Task: estimate the LDA result for Nb₄AsP₃ (Cm).
Answer: shortest P–neighbor distance in the first coordination shell 2.503 angstrom and maximum first-shell bond length around phosphorus 2.538 angstrom